Calculated properties

Task: estimate the HSE06 hybrid DFT result for O vacancy close to the GaN(1-100)/SiO₂ interface (interface 2, depth 1.4 Å into a-SiO₂, 2 silicon neighbors) (remark: one site in one model).
Answer: M_tot (spin) for charge state +1 1 Bohr magnetons, d(Si–Si), shortest across the vacancy in the +1 charge state 4.05 Å and largest Hirshfeld-projected spin on any one atom, an Si atom, charge state +1 0.64 Bohr magnetons

Q: What does r2SCAN+rVV10+SOC give for Sb_Sn in free-standing puckered monolayer SnS (remark: an unsure charge correction; such values missed their lab check)?
A: The (1−/2−) CTL above the VBM is 2.29 eV, the (1−/2−) CTL below the CBM is -0.50 eV and the Fermi-level position of the -1/-2 charge-state transition, with the vacuum level as zero is -2.67 eV.

Task: estimate the ωB97M-V//ωB97X-D3(BJ) result for the reaction AsH(CF₃)(g) + e⁻ → AsH(g) + CF₃⁻(g) (remark: not checked against measurements).
Answer: thermodynamic threshold energy at 0 K 0.74 eV

Q: What does DFT (PBEsol) give for the band of the O-H stretch of hydrogen-bonded OH bonded to Si (the highest in wavenumber of 3 such; one mode per cell) at the reacting site before the step O-H* + O-SiMe2(NMe2)* → (O)2SiMe2* + HNMe2 (earlier: SiMe2(NMe2)2 binds at O-H and loses NMe2 as HNMe2) on amorphous SiO2 with 4.1 OH per nm² (1.5 nm² cell) (remark: not checked against measurements; one small patch, and a learned potential made the glass)?
A: The absolute IR intensity A per cell (E-field perpendicular to the surface) is 38 km/mol.